[transition-state theory on r2SCAN+rVV10] hydrogenated amorphous silicon carbonitride (a-SiCN:H, 39 at.% H, Si36N22C28H54 cell), reaction Si-H + HCl → Si-Cl + H2 of one molecule with one Si-H bond, at one 1.49 Å bond picked for a low transition state, with the attacked Si bonded to 1 H, 1 N and 2 C, and the leaving H to 1 Si (remark: not checked against measurements; the glass is a bond-switching model; no tunnelling or back reaction): log₁₀(k0/s⁻¹) at 900 °C, with the zero-point term absorbed into the prefactor k0 = 12.8